{"compound": "orthorhombic InAlGa4N6", "space_group": "Cmmm, #65", "system": "+1.6% strain along the [001] axis, no transverse cell relaxation", "method": "PET-OMat-S (machine-learned potential)", "lowest zone-centre optic mode frequency (negative when imaginary) [cm^-1]": -139.6}
{"compound": "trigonal YLi2NaP2", "space_group": "P-3m1, #164", "method": "MACE-MPA-0 (machine-learned potential)", "remark": "without LO-TO splitting", "highest phonon wavenumber at q = 0 (without LO–TO splitting) [cm^-1]": 441}
{"compound": "trigonal GaPtCr", "space_group": "P3m1, #156", "method": "HSE06", "atomic volume [Å³/atom]": 15.2}
{"compound": "CdCN2", "space_group": "R-3m", "system": "-2.4% biaxial strain in the (0001) plane, other dimensions held", "method": "HSE06", "CBM effective mass [m₀]": 0.67}
{"compound": "PuAl2", "space_group": "Fd-3m", "method": "r2SCAN", "remark": "not the ground state", "atomic volume [Å³/atom]": 20.0}
{"compound": "rhombohedral MnTeS2", "space_group": "R-3m, #166", "system": "biaxial ε∥ = +1%, (0001) plane", "method": "PBEsol+DMFT", "theoretical band gap [eV]": 0.00}
{"compound": "orthorhombic InTa7", "space_group": "Cmmm, #65", "method": "LDA", "DOS within ~0.2 eV of EF [states/eV per atom]": 0.796}
{"compound": "tetragonal Sn4PbS5", "space_group": "I4, #79", "method": "r2SCAN", "atomic volume [Å³/atom]": 25.3}
{"compound": "rhombohedral SrGeS2O8", "space_group": "R-3m, #166", "method": "MACE-MPA-0 (machine-learned potential)", "C11 [GPa]": 69.23, "C12 [GPa]": 27.78, "C13 [GPa]": 47.16, "C33 [GPa]": 152.5, "C44 [GPa]": -27.37}
{"compound": "Si2N2O", "space_group": "Cmc21", "system": "+3.6% shear strain between [100] and [001]", "method": "TM", "E(ε) − E(0) [meV/atom]": 2.776, "σ_shear [GPa]": 2.081}
{"compound": "C14 Os2Y", "system": "under biaxial strain of +3.6% in the (0001) plane, other dimensions fixed", "method": "r2SCAN+rVV10", "DOS within ~0.4 eV of EF [states/eV per atom]": 0.991}
{"compound": "tetragonal AlAu5", "space_group": "P4/mmm, #123", "method": "PBEsol+SOC", "theoretical band gap [eV]": 0.00}